First-principles data

CdKFBrCl (No. 6), Pm order with 43% unlike pairs; LC-ωPBE (remark: doubtful: it includes the strain energy of another functional's geometry); energy per atom referenced to the Pm-ordered phase with 57% unlike pairs 1.065 meV per atom